Simulation summary

monoclinic Cs2LaAcO4 (space group P2/m) was studied in r2SCAN + SOC, where its spin splitting of the valence band equals 0.00 meV, its spin-splitting parameter α of the valence band equals 0.00 eV Å, its CB spin splitting equals 0.00 meV and its spin-splitting strength α in the conduction band equals 0.00 eV Å. Within r2SCAN + SOC, monoclinic SbOCl (space group C2/m) is found to have a spin splitting of the valence band of 0.00 meV, a spin-splitting parameter α of the valence band of 0.00 eV Å, a CB spin splitting of 0.00 meV and a spin-splitting strength α in the conduction band of 0.00 eV Å. monoclinic PbZrO3 (space group Cm) was studied in r2SCAN + SOC, where its spin splitting of the valence band equals 11 meV, its spin-splitting parameter α of the valence band equals 0.36 eV Å, its CB spin splitting equals 24 meV and its spin-splitting strength α in the conduction band equals 0.38 eV Å. triclinic AsI3F6 (space group P-1) was studied in r2SCAN + SOC, where its spin splitting of the valence band equals 0.00 meV, its spin-splitting parameter α of the valence band equals 0.00 eV Å, its CB spin splitting equals 0.00 meV and its spin-splitting strength α in the conduction band equals 0.00 eV Å. Within r2SCAN + SOC, tetragonal KIBr4 (space group I4/mcm) is found to have a spin splitting of the valence band of 0.00 meV, a spin-splitting parameter α of the valence band of 0.00 eV Å, a CB spin splitting of 0.00 meV and a spin-splitting strength α in the conduction band of 0.00 eV Å. triclinic C16H13Cl2P (space group P-1) was studied in r2SCAN + SOC, where its spin splitting of the valence band equals 0.00 meV, its spin-splitting parameter α of the valence band equals 0.00 eV Å, its CB spin splitting equals 0.00 meV and its spin-splitting strength α in the conduction band equals 0.00 eV Å. double perovskite Ca2LuNbO6 was studied in r2SCAN + SOC, where its spin splitting of the valence band equals 0.00 meV, its spin-splitting parameter α of the valence band equals 0.00 eV Å, its CB spin splitting equals 0.00 meV and its spin-splitting strength α in the conduction band equals 0.00 eV Å. orthorhombic BaSrGe (space group Pnma) was studied in r2SCAN + SOC, where its spin splitting of the valence band equals 0.00 meV, its spin-splitting parameter α of the valence band equals 0.00 eV Å, its CB spin splitting equals 0.00 meV and its spin-splitting strength α in the conduction band equals 0.00 eV Å. rhombohedral TlAcS2 (space group R-3m) was studied in r2SCAN + SOC, where its spin splitting of the valence band equals 0.00 meV, its spin-splitting parameter α of the valence band equals 0.00 eV Å, its CB spin splitting equals 0.00 meV and its spin-splitting strength α in the conduction band equals 0.00 eV Å. BaV2O6 (space group C222) was studied in r2SCAN + SOC, where its spin splitting of the valence band equals 0.00 meV and its CB spin splitting equals 0.00 meV. orthorhombic SiTe (space group Cmc2_1) was studied in r2SCAN + SOC, where its spin splitting of the valence band equals 68 meV, its CB spin splitting equals 35 meV and its spin-splitting strength α in the conduction band equals 0.32 eV Å. Within r2SCAN + SOC, monoclinic ordered Sr3As1.5P0.5 (space group P2_1/c) is found to have a spin splitting of the valence band of 0.00 meV, a spin-splitting parameter α of the valence band of 0.00 eV Å, a CB spin splitting of 0.00 meV and a spin-splitting strength α in the conduction band of 0.00 eV Å.